Rb3BN2 (space group C2/c)
functional: an independent-particle absorption spectrum (r²SCAN+rVV10, shifted to HSE06's gap)
remark: by direct transitions alone, 0.97 eV above the indirect gap
photon energy at α = 1 × 10⁴ cm⁻¹: 3.58 eV

Pd4H3 (space group R-3m, rhombohedral)
functional: PBEsol with the coupling to phonons
electronic heat capacity coefficient γel: 6.13 mJ/(mol K²)

HgIn2Se2 (space group P-3m1)
functional: HSE06
calculated E_gap: 1.06 eV

PbCl2-type barium bromochloride
functional: HSE06
calculated Eg^dir: 5.61 eV